Relaxed structures from a DFT study of interstitial Ge at the 30° Shockley partial in Si (Fd-3m)

They can include metastable forms and reference structures, such as a clean host or a free molecule. Learned potentials proposed many of the starting structures, and made any amorphous part.

The defect in the dipole's cell (GeSi576), relaxed in r2SCAN:
577
Lattice="20.5541 -18.8822 0.9265 19.5229 18.8822 -0.7957 0 0 15.3992" pbc="T T T"
Si 11.987 6.641 -0.263
Si 12.001 9.018 -0.299
Si 27.566 9.828 -0.273
Si 25.377 6.681 -0.193
Si 25.359 9.028 -0.191
Si 14.242 9.798 -0.18
Si 16.548 3.529 -0.089
Si 16.5 5.885 -0.146
Si 23.169 5.888 -0.137
Si 18.725 6.667 -0.124
Si 18.709 9.023 -0.129
Si 20.931 9.808 -0.132
Si 14.278 12.163 -0.143
Si 20.943 12.165 -0.095
Si 16.517 12.949 -0.089
Si 23.161 12.953 -0.128
Si 23.198 15.309 -0.057
Si 16.598 15.306 0.006
Si 18.828 16.107 0.008
Si 12.376 -0.411 0.138
Si 14.548 0.387 0.063
Si 25.724 -2.737 0.246
Si 12.419 -2.779 0.263
Si 28.092 -6.673 0.417
Si 10.288 -6.034 0.432
Si 10.282 -3.726 0.435
Si 8.048 -6.724 0.553
Si 30.378 -6.013 0.597
Si 5.88 -2.771 0.674
Si 30.669 -3.723 0.816
Si 5.95 -0.39 0.852
Si 3.787 0.411 0.946
Si 32.822 -2.815 1.074
Si 39.552 -0.405 1.078
Si 37.358 0.396 1.133
Si 4.062 2.765 1.166
Si 6.33 3.529 1.246
Si 32.85 -0.424 1.32
Si 6.375 5.893 1.323
Si 33.115 3.604 1.429
Si 33.131 5.943 1.471
Si 8.626 6.64 1.526
Si 30.912 2.854 1.619
Si 28.699 6.715 1.588
Si 28.687 9.054 1.62
Si 10.903 9.774 1.633
Si 9.183 -0.624 1.716
Si 10.947 2.693 1.682
Si 26.545 3.542 1.745
Si 13.137 5.873 1.69
Si 26.503 5.897 1.712
Si 24.251 9.806 1.744
Si 28.865 -0.406 1.84
Si 24.346 2.747 1.826
Si 13.171 3.512 1.763
Si 19.84 5.882 1.808
Si 15.369 6.661 1.766
Si 22.056 6.667 1.79
Si 15.364 9.021 1.758
Si 22.037 9.02 1.788
Si 17.594 9.806 1.797
Si 17.618 12.164 1.838
Si 24.253 12.154 1.778
Si 19.845 12.954 1.843
Si 24.471 0.392 1.903
Si 17.676 2.743 1.857
Si 19.892 3.528 1.855
Si 19.905 15.311 1.928
Si 22.124 16.111 1.895
Si 15.591 -0.401 2.036
Si 22.266 -0.399 1.954
Si 11.242 0.367 2.035
Si 17.796 0.391 1.993
Si 17.96 -16.116 2.098
Si 20.186 -15.319 2.081
Si 20.165 -3.536 2.105
Si 15.72 -2.755 2.122
Si 22.378 -2.751 2.106
Si 20.237 -12.962 2.15
Si 15.819 -12.16 2.201
Si 22.467 -12.178 2.168
Si 15.819 -9.811 2.225
Si 22.485 -9.818 2.195
Si 18.034 -9.027 2.19
Si 24.719 -9.04 2.244
Si 18.012 -6.675 2.175
Si 24.709 -6.678 2.217
Si 13.568 -5.906 2.238
Si 20.228 -5.89 2.164
Si 13.523 -3.553 2.188
Si 26.933 -3.534 2.178
Si 30.91 0.591 2.24
Si 11.386 -9.066 2.341
Si 26.943 -5.894 2.304
Si 9.168 -2.883 2.327
Si 29.176 -2.727 2.297
Si 29.208 -9.862 2.416
Si 11.373 -6.728 2.367
Si 31.501 -6.751 2.549
Si 6.942 -5.952 2.498
Si 6.96 -3.615 2.549
Si 33.744 -5.946 2.724
Si 7.255 0.366 2.7
Si 33.936 -3.596 2.929
Si 36.138 -2.781 2.912
Si 2.717 -0.402 2.866
Si 0.526 0.401 2.922
Si 36.308 -0.415 3.068
Si 34.141 0.384 3.149
Si 7.474 2.706 3.155
Si 34.204 2.764 3.308
Si 32.025 6.714 3.414
Si 9.745 3.429 3.541
Si 29.794 3.705 3.506
Si 9.753 5.818 3.487
Si 29.787 6.017 3.521
Si 11.996 6.62 3.603
Si 25.39 6.678 3.645
Si 12.013 8.988 3.579
Si 27.58 9.813 3.572
Si 27.708 0.377 3.748
Si 14.313 2.734 3.729
Si 27.656 2.754 3.661
Si 23.229 3.531 3.75
Si 16.493 5.88 3.707
Si 23.18 5.885 3.708
Si 18.718 6.666 3.726
Si 18.708 9.022 3.722
Si 25.367 9.028 3.653
Si 14.247 9.787 3.686
Si 20.93 9.81 3.718
Si 14.28 12.15 3.73
Si 23.168 12.96 3.719
Si 21.022 2.744 3.785
Si 16.538 3.524 3.763
Si 20.948 12.167 3.756
Si 16.517 12.943 3.777
Si 23.219 15.315 3.792
Si 18.95 -0.396 3.906
Si 25.529 -0.402 3.868
Si 14.432 0.385 3.943
Si 21.154 0.391 3.876
Si 16.625 15.3 3.901
Si 18.84 16.106 3.888
Si 21.273 -16.113 4.001
Si 16.885 -15.313 4.048
Si 23.516 -15.32 4.025
Si 16.841 -3.541 4.046
Si 23.533 -3.541 4.04
Si 19.046 -2.75 4.017
Si 12.22 -0.429 4.044
Si 16.917 -12.957 4.109
Si 23.574 -12.96 4.097
Si 19.136 -12.171 4.084
Si 19.144 -9.815 4.111
Si 21.368 -9.032 4.116
Si 21.349 -6.676 4.097
Si 16.899 -5.893 4.1
Si 23.575 -5.897 4.124
Si 12.41 -2.775 4.118
Si 25.761 -2.749 4.066
Si 25.817 -12.186 4.163
Si 12.506 -9.836 4.237
Si 25.845 -9.819 4.184
Si 14.711 -9.031 4.159
Si 14.69 -6.681 4.151
Si 28.087 -9.042 4.306
Si 28.102 -6.661 4.257
Si 10.243 -5.914 4.288
Si 10.222 -3.553 4.298
Si 30.372 -3.454 4.3
Si 8.045 -6.723 4.402
Si 30.344 -5.849 4.374
Si 5.921 -2.788 4.519
Si 6.131 -0.427 4.64
Si 32.664 -2.744 4.726
Si 30.94 0.603 4.693
Si 3.923 0.394 4.752
Si 32.995 -0.404 5.039
Si 39.505 -0.405 4.976
Si 37.315 0.402 5.044
Si 4.081 2.759 5.007
Si 6.344 3.521 5.08
Si 33.132 3.612 5.247
Si 6.384 5.89 5.164
Si 30.931 2.86 5.343
Si 33.137 5.95 5.316
Si 8.63 6.646 5.37
Si 10.919 2.678 5.549
Si 28.693 6.726 5.48
Si 28.685 9.062 5.49
Si 10.878 9.838 5.452
Si 28.977 -0.362 5.628
Si 13.158 3.49 5.625
Si 26.539 3.546 5.584
Si 13.131 5.854 5.555
Si 26.497 5.902 5.562
Si 15.365 6.649 5.624
Si 22.056 6.668 5.631
Si 15.366 9.009 5.617
Si 22.037 9.02 5.634
Si 24.248 9.811 5.584
Si 24.249 12.156 5.627
Si 17.678 2.744 5.701
Si 24.341 2.747 5.679
Si 19.891 3.53 5.697
Si 19.841 5.884 5.652
Si 17.596 9.799 5.652
Si 17.622 12.157 5.694
Si 19.849 12.951 5.696
Si 22.141 16.111 5.748
Si 15.623 -0.403 5.837
Si 22.244 -0.4 5.827
Si 17.817 0.393 5.808
Si 24.442 0.393 5.79
Si 19.921 15.308 5.789
Si 20.184 -15.315 5.941
Si 20.173 -3.536 5.948
Si 22.391 -2.752 5.944
Si 17.958 -16.112 5.961
Si 20.236 -12.958 6.004
Si 15.824 -12.155 6.046
Si 22.465 -12.171 6.021
Si 22.487 -9.812 6.046
Si 18.037 -9.025 6.04
Si 18.011 -6.673 6.027
Si 20.228 -5.89 6.014
Si 13.525 -3.557 6.035
Si 26.923 -3.508 6.039
Si 15.719 -2.756 5.959
Si 11.085 0.347 5.987
Si 15.821 -9.806 6.075
Si 24.721 -9.031 6.095
Si 24.716 -6.667 6.066
Si 13.573 -5.909 6.08
Si 26.951 -5.876 6.144
Si 29.161 -2.686 6.121
Si 11.386 -9.066 6.165
Si 11.377 -6.731 6.167
Si 29.204 -9.853 6.26
Si 31.451 -6.658 6.349
Si 9.144 -2.872 6.306
Si 6.937 -5.955 6.351
Si 6.946 -3.619 6.428
Si 33.699 -5.904 6.557
Si 33.742 -3.535 6.679
Si 36.007 -2.767 6.72
Si 2.783 -0.401 6.668
Si 0.59 0.402 6.738
Si 7.089 0.396 6.655
Si 36.159 -0.399 6.949
Si 9.139 -0.621 6.963
Si 33.951 0.421 7.047
Si 7.446 2.726 7.025
Si 34.157 2.785 7.162
Si 29.843 3.562 7.337
Si 9.745 5.83 7.338
Si 32.028 6.722 7.26
Si 9.731 3.442 7.396
Si 29.826 5.919 7.36
Si 11.983 6.65 7.443
Si 11.991 9.033 7.406
Si 27.566 9.831 7.421
Si 27.65 2.785 7.506
Si 25.368 6.699 7.478
Si 25.356 9.041 7.493
Si 14.234 9.807 7.522
Si 27.833 0.438 7.554
Si 14.331 2.728 7.577
Si 21.007 2.745 7.63
Si 16.549 3.526 7.613
Si 23.213 3.537 7.592
Si 16.503 5.88 7.558
Si 23.166 5.89 7.555
Si 18.727 6.664 7.577
Si 18.713 9.019 7.575
Si 20.935 9.806 7.569
Si 14.257 12.176 7.558
Si 20.947 12.162 7.609
Si 16.499 12.954 7.614
Si 23.164 12.952 7.573
Si 25.624 -0.386 7.692
Si 21.099 0.392 7.725
Si 16.546 15.314 7.711
Si 23.209 15.307 7.651
Si 18.797 16.108 7.715
Si 21.29 -16.112 7.847
Si 12.377 -0.412 7.838
Si 18.899 -0.398 7.761
Si 14.549 0.383 7.763
Si 16.86 -15.316 7.902
Si 23.529 -15.32 7.867
Si 23.58 -12.961 7.941
Si 19.13 -12.172 7.936
Si 21.352 -6.673 7.946
Si 16.889 -5.892 7.95
Si 16.827 -3.539 7.89
Si 23.522 -3.531 7.889
Si 19.03 -2.75 7.854
Si 25.749 -2.737 7.918
Si 16.907 -12.958 7.961
Si 25.823 -12.19 8.008
Si 19.144 -9.815 7.961
Si 25.845 -9.82 8.032
Si 14.705 -9.032 8.009
Si 21.368 -9.03 7.966
Si 14.679 -6.683 8.003
Si 23.578 -5.889 7.972
Si 12.42 -2.779 7.962
Si 12.492 -9.815 8.086
Si 28.088 -6.654 8.105
Si 10.289 -6.034 8.131
Si 10.284 -3.726 8.135
Si 30.327 -3.427 8.129
Si 28.084 -9.037 8.154
Si 8.049 -6.722 8.25
Si 30.321 -5.823 8.228
Si 5.888 -2.771 8.379
Si 32.593 -2.715 8.597
Si 5.954 -0.389 8.555
Si 3.79 0.413 8.65
Si 39.55 -0.406 8.781
Si 37.357 0.395 8.839
Si 4.064 2.768 8.868
Si 6.331 3.533 8.947
Si 32.827 -0.366 8.983
Si 6.375 5.897 9.022
Si 33.114 3.621 9.121
Si 33.132 5.957 9.168
Si 8.625 6.649 9.224
Si 30.898 2.906 9.307
Si 28.695 6.731 9.282
Si 28.687 9.066 9.317
Si 10.87 9.849 9.303
Si 9.185 -0.625 9.418
Si 10.948 2.693 9.382
Si 26.505 3.618 9.397
Si 13.138 5.874 9.387
Si 26.483 5.952 9.387
Si 24.254 9.804 9.441
Si 24.33 2.761 9.514
Si 13.173 3.512 9.462
Si 19.843 5.88 9.507
Si 15.368 6.664 9.465
Si 22.059 6.666 9.488
Si 15.361 9.026 9.454
Si 22.041 9.018 9.487
Si 17.593 9.808 9.495
Si 17.611 12.167 9.534
Si 24.258 12.151 9.477
Si 19.84 12.954 9.541
Si 22.239 -0.392 9.638
Si 28.81 -0.317 9.567
Si 24.436 0.403 9.583
Si 17.678 2.741 9.557
Si 19.893 3.526 9.553
Si 19.894 15.311 9.622
Si 22.118 16.11 9.593
Si 15.593 -0.403 9.736
Si 11.245 0.367 9.735
Si 17.797 0.389 9.691
Si 17.96 -16.116 9.8
Si 20.186 -15.318 9.783
Si 20.146 -3.537 9.785
Si 15.722 -2.756 9.82
Si 22.348 -2.746 9.769
Si 20.237 -12.961 9.851
Si 15.821 -12.153 9.9
Si 22.467 -12.176 9.868
Si 15.82 -9.805 9.924
Si 22.484 -9.816 9.895
Si 18.035 -9.025 9.888
Si 24.717 -9.036 9.943
Si 18.011 -6.674 9.873
Si 24.705 -6.672 9.916
Si 13.57 -5.905 9.938
Si 20.226 -5.89 9.86
Si 13.525 -3.552 9.888
Si 26.882 -3.513 9.894
Si 29.098 -2.65 9.938
Si 30.886 0.651 9.898
Si 11.388 -9.061 10.041
Si 26.935 -5.878 9.996
Si 9.174 -2.884 10.029
Si 29.199 -9.85 10.109
Si 11.375 -6.724 10.067
Si 31.437 -6.643 10.202
Si 6.946 -5.955 10.198
Si 6.968 -3.617 10.251
Si 33.691 -5.907 10.404
Si 7.258 0.367 10.402
Si 33.696 -3.546 10.538
Si 35.984 -2.773 10.574
Si 2.716 -0.403 10.566
Si 0.525 0.401 10.623
Si 36.277 -0.417 10.758
Si 34.116 0.395 10.837
Si 7.477 2.707 10.854
Si 34.191 2.773 10.999
Si 32.027 6.723 11.114
Si 9.747 3.432 11.239
Si 29.781 3.742 11.199
Si 9.753 5.824 11.182
Si 29.784 6.045 11.22
Si 11.998 9.02 11.244
Si 27.572 0.58 11.345
Si 27.597 2.9 11.314
Si 11.99 6.642 11.284
Si 25.387 6.687 11.348
Si 27.582 9.813 11.276
Si 14.316 2.733 11.427
Si 23.226 3.536 11.449
Si 16.496 5.88 11.404
Si 23.179 5.889 11.409
Si 18.721 6.665 11.425
Si 18.709 9.022 11.419
Si 25.366 9.034 11.356
Si 14.235 9.808 11.369
Si 20.932 9.808 11.416
Si 14.259 12.176 11.405
Si 23.17 12.954 11.418
Si 25.472 -0.374 11.55
Si 21.02 2.745 11.485
Si 16.542 3.523 11.463
Si 20.949 12.165 11.452
Si 16.501 12.953 11.463
Si 23.22 15.311 11.487
Si 18.948 -0.396 11.607
Si 14.436 0.384 11.644
Si 21.149 0.393 11.575
Si 16.557 15.312 11.552
Si 18.795 16.108 11.559
Si 21.272 -16.114 11.701
Si 16.877 -15.312 11.745
Si 23.515 -15.32 11.725
Si 16.843 -3.54 11.745
Si 23.449 -3.538 11.712
Si 19.048 -2.749 11.714
Si 25.642 -2.735 11.731
Si 12.224 -0.429 11.745
Si 16.914 -12.956 11.808
Si 23.572 -12.961 11.797
Si 19.133 -12.171 11.784
Si 19.141 -9.816 11.811
Si 21.364 -9.034 11.815
Si 21.342 -6.678 11.796
Si 16.901 -5.892 11.8
Si 23.565 -5.894 11.821
Si 12.415 -2.775 11.82
Si 25.815 -12.186 11.863
Si 12.509 -9.829 11.938
Si 25.839 -9.819 11.884
Si 14.713 -9.026 11.86
Si 14.692 -6.678 11.851
Si 30.276 -3.436 11.911
Si 28.081 -9.042 12.006
Si 28.081 -6.661 11.951
Si 10.246 -5.914 11.99
Si 10.227 -3.554 12
Si 8.047 -6.724 12.105
Si 30.307 -5.827 12.097
Si 5.922 -2.79 12.216
Si 6.131 -0.428 12.339
Si 30.901 0.625 12.325
Si 32.598 -2.695 12.524
Si 3.924 0.394 12.45
Si 32.95 -0.37 12.733
Si 39.491 -0.405 12.667
Si 37.296 0.395 12.735
Si 4.082 2.758 12.705
Si 6.345 3.521 12.779
Si 33.119 3.604 12.947
Si 6.385 5.889 12.862
Si 30.909 2.864 13.028
Si 33.133 5.944 13.017
Si 28.808 -0.182 13.134
Si 8.632 6.645 13.068
Si 10.885 9.829 13.14
Si 10.92 2.679 13.246
Si 13.129 5.863 13.24
Si 28.695 6.725 13.19
Si 28.687 9.061 13.197
Si 28.693 -2.471 13.334
Si 13.158 3.497 13.316
Si 26.527 3.572 13.3
Si 26.491 5.918 13.274
Si 15.363 6.655 13.315
Si 22.059 6.667 13.336
Si 15.36 9.018 13.301
Si 22.037 9.019 13.335
Si 17.593 9.803 13.343
Si 24.251 9.803 13.293
Si 24.25 12.15 13.331
Si 17.681 2.744 13.403
Si 24.335 2.757 13.383
Si 19.896 3.529 13.402
Si 19.843 5.883 13.354
Si 17.618 12.162 13.378
Si 19.847 12.953 13.386
Si 22.13 16.11 13.431
Si 15.628 -0.402 13.541
Si 22.234 -0.397 13.532
Si 17.822 0.392 13.514
Si 24.427 0.404 13.495
Si 19.905 15.31 13.46
Si 20.176 -15.319 13.639
Si 17.947 -16.117 13.657
Si 20.23 -12.962 13.704
Si 15.82 -12.158 13.746
Si 22.46 -12.176 13.721
Si 22.479 -9.818 13.746
Si 18.035 -9.027 13.741
Si 18.01 -6.674 13.729
Si 20.226 -5.89 13.716
Si 13.531 -3.556 13.738
Si 26.704 -3.557 13.698
Si 20.163 -3.536 13.654
Si 15.727 -2.755 13.663
Si 22.374 -2.749 13.651
Si 11.086 0.348 13.685
Si 15.819 -9.809 13.776
Si 24.712 -9.04 13.796
Si 24.7 -6.678 13.768
Si 13.575 -5.908 13.781
Si 26.94 -5.904 13.848
Si 11.387 -9.066 13.868
Si 11.379 -6.73 13.869
Si 29.206 -9.854 13.956
Si 31.466 -6.673 14.042
Si 9.144 -2.873 14.005
Si 6.937 -5.957 14.052
Si 6.945 -3.62 14.127
Si 33.713 -5.908 14.259
Si 33.79 -3.547 14.417
Si 36.035 -2.769 14.427
Ge 30.713 -2.178 14.445
Si 2.778 -0.402 14.362
Si 0.584 0.4 14.43
Si 7.089 0.396 14.353
Si 36.147 -0.401 14.645
Si 9.139 -0.621 14.661
Si 7.446 2.725 14.724
Si 33.927 0.399 14.76
Si 34.145 2.767 14.865
Si 29.848 3.534 15.048
Si 9.746 5.828 15.036
Si 32.027 6.713 14.963
Si 9.73 3.44 15.094
Si 29.829 5.898 15.067
Si 27.839 0.415 15.236
Si 27.652 2.764 15.208
Si 14.329 2.733 15.274
Si 21.013 2.743 15.338
Si 23.22 3.535 15.305
Si 25.625 -0.387 15.389
Si 21.11 0.389 15.44
Si 21.286 -16.114 15.542
Si 18.907 -0.398 15.469
Si 16.849 -15.325 15.6
Si 23.526 -15.323 15.564
Si 23.578 -12.964 15.64
Si 19.125 -12.177 15.636
Si 21.349 -6.676 15.647
Si 16.834 -3.538 15.598
Si 23.506 -3.533 15.603
Si 19.04 -2.75 15.569
Si 16.902 -12.966 15.66
Si 25.821 -12.196 15.707
Si 19.141 -9.819 15.662
Si 25.844 -9.828 15.731
Si 14.705 -9.035 15.711
Si 21.365 -9.034 15.667
Si 14.68 -6.685 15.704
Si 16.89 -5.892 15.652
Si 23.575 -5.892 15.677
Si 12.491 -9.822 15.788
Si 28.086 -9.052 15.855
